Calculated properties

| crystal | case | functional | remark | O K-edge XAS peak cross-section (1st of 4 peaks) [Mb] | O K-edge absorption cross section at the 2nd of 4 peaks [Mb] | absolute height of the 3rd of 4 oxygen K-edge absorption peaks [Mb] | O K-edge absorption cross section at the 4th of 4 peaks [Mb] |
|---|---|---|---|---|---|---|---|
| amorphous InGaZnO4 (cooled at 270 K/ps) | O atom (neighbours Ga at 1.86 Å (which has 4 O), In at 2.10 Å (5 O), In at 2.15 Å (5 O)), defect-free, quenched sample 1, 1 eV broadening, energy scale calibrated to ZnO's measured peak | LAK with a full core hole on r2SCAN geometries | not checked against measurements; a learned potential made the glass | 0.76 | 1.01 | 0.50 | 0.29 |